Within DFT (r2SCAN), BaGeWO6 in P312 is found to have a shear modulus of 42 GPa and a Young's modulus of 112 GPa.